- NdSm4N5 [I4]: r²SCAN (remark: 4f levels left out) density 8.29 g cm⁻³
- Pd₂Se₃Te [No. 12]: r2SCAN+rVV10 EFG tensor eigenvalue Vzz for Te 9.62 ×10²¹ V/m², tellurium electric field gradient (EFG) asymmetry parameter 0.33
- Br₆LiRb₂Ru [No. 12]: r2SCAN+rVV10 me* (DOS) 9.2 mₑ, Nc at 300 K 7e+20 cm⁻³, energy separation to the next conduction band of the same spin 0.96 eV, effective mass (holes) 4.9 mₑ, m*_DOS,h 5.6 mₑ, effective valence band density of states (300 K) 3.4e+20 cm⁻³
- CrMnPt₆ [No. 123]: r²SCAN intraband plasma frequency 3.41 eV, RMS Fermi velocity 2.28 ×10⁵ m/s, resistivity–mean free path product (ρλ) 12.1 ×10⁻¹⁶ Ω m², lowest plasma frequency ωp 2.65 eV, highest plasma frequency ωp in any direction 3.73 eV, best-axis ρλ 10.2 ×10⁻¹⁶ Ω m²